At the r2SCAN+rVV10 level, NaAcCl4 (I41/amd) shows a hull distance of 60 meV atom⁻¹, a cohesive energy of 4.33 eV per atom, a ρ_calc of 3.92 g cm⁻³ and a SOC-corrected formation energy of -2.626 eV per atom.
At the r2SCAN level, half-Heusler MnCoSb (F-43m) shows a Mn 3d projected DOS at the Fermi level (states/eV per Mn atom) of 0.41, a Co 3d projected DOS at the Fermi level (states/eV per Co atom) of 1.23, a Sb 5s projected DOS at the Fermi level (states/eV per Sb atom) of 0.026 and a Sb 5p projected DOS at the Fermi level (states/eV per Sb atom) of 0.20.
At the r2SCAN level, Ni2PdPt3 (P4/mmm) shows a Vzz(Ni) of 3.08 ×10²¹ V/m², an asymmetry parameter η of the Ni EFG tensor of 0.00, a Ni quadrupolar coupling constant CQ (absolute value) of 12.1 MHz, a highest zero-field quadrupole resonance frequency of the Ni nuclei of 6.04 MHz, a Vzz(Pd) of 0.26 ×10²¹ V/m² and an asymmetry parameter η of the Pd EFG tensor of 0.00.
At the HSE06 level, CuFeBr2Cl2 (P1) shows a computed direct gap Eg^dir of 2.15 eV.